DFT results

Ge$_2$S$_3$ in R-3m, No. 166 by r2SCAN+rVV10+SOC => density of states within about 0.2 eV of the Fermi level 0.292 states/eV per atom
CdHgZn2S4 in P-42m, +1.8% shear strain between [110] and [001] by HSE => lowest optical phonon at the zone centre (negative if imaginary) 44.58 cm⁻¹
LaPtZn in P63/mmc by r²SCAN (remark: without LO-TO splitting) => top optical phonon 191 cm⁻¹
NbTiVSi$_6$ in Fmm2, No. 42 by PET-OMAD-S (machine-learned potential) (remark: without LO-TO splitting) => top optical phonon 350 cm⁻¹